Simulation summary

cubic NiSi2 (#225), O_i defect by DFT (r2SCAN) (remark: not checked against measurements; the real crystal may never be dilute in its defects) → formation energy above that of the most favorable O site, at the Ni-rich extreme where the formation energy of a native defect falls to zero 0.02 eV, formation energy above that of the most favorable O site, at the Si-rich extreme where the formation energy of a native defect falls to zero 1.09 eV, ΔE_f relative to the most stable O site (midpoint chemical potentials) 0.34 eV
orthorhombic HfSi2 (#63), O substituting for Hf in an off-center position by DFT (PBEsol) (remark: not checked against measurements) → formation energy above that of the most favorable O site, at the Hf-rich extreme where the formation energy of a native defect falls to zero 2.82 eV, formation energy above that of the most favorable O site, at the Si-rich extreme where the formation energy of a native defect falls to zero 0.00 eV, ΔE_f relative to the most stable O site (midpoint chemical potentials) 0.97 eV
ZrSi (Cmcm), interstitial O by DFT (PBEsol) (remark: not checked against measurements) → formation energy above that of the most favorable O site, at the Zr-rich extreme where the formation energy of a native defect falls to zero 2.15 eV, formation energy above that of the most favorable O site, at the Si-rich extreme where the formation energy of a native defect falls to zero 0.00 eV, ΔE_f relative to the most stable O site (midpoint chemical potentials) 0.20 eV
cubic RhSi (#198), O substituting for Rh in an off-center position by DFT (PBEsol) (remark: not checked against measurements) → formation energy above that of the most favorable O site, at the Rh-rich extreme where the formation energy of a native defect falls to zero 1.39 eV, formation energy above that of the most favorable O site, at the Si-rich extreme where the formation energy of a native defect falls to zero 0.00 eV, ΔE_f relative to the most stable O site (midpoint chemical potentials) 0.00 eV
cubic PdAl (#198), O substituting for Pd in an off-center position by RPBE (remark: not checked against measurements) → formation energy above that of the most favorable O site, at the Pd-rich extreme where the formation energy of a native defect falls to zero 0.58 eV, formation energy above that of the most favorable O site, at the Al-rich extreme where the formation energy of a native defect falls to zero 0.00 eV, ΔE_f relative to the most stable O site (midpoint chemical potentials) 0.00 eV
NiAl (Pm-3m), off-center O on Al's site by RPBE (remark: not checked against measurements) → formation energy above that of the most favorable O site, at the Ni-rich extreme where the formation energy of a native defect falls to zero 1.15 eV, formation energy above that of the most favorable O site, at the Al-rich extreme where the formation energy of a native defect falls to zero 2.96 eV, ΔE_f relative to the most stable O site (midpoint chemical potentials) 2.06 eV
tetragonal Ta2Si (#140), O substituting for Si in an off-center position by RPBE (remark: not checked against measurements) → formation energy above that of the most favorable O site, at the Ta-rich extreme where the formation energy of a native defect falls to zero 0.00 eV, formation energy above that of the most favorable O site, at the Si-rich extreme where the formation energy of a native defect falls to zero 2.96 eV, ΔE_f relative to the most stable O site (midpoint chemical potentials) 1.05 eV
cubic Al2Ca (#227), O_i defect by DFT (PBEsol) (remark: not checked against measurements) → formation energy above that of the most favorable O site, at the Al-rich extreme where the formation energy of a native defect falls to zero 0.00 eV, formation energy above that of the most favorable O site, at the Ca-rich extreme where the formation energy of a native defect falls to zero 0.00 eV, ΔE_f relative to the most stable O site (midpoint chemical potentials) 0.00 eV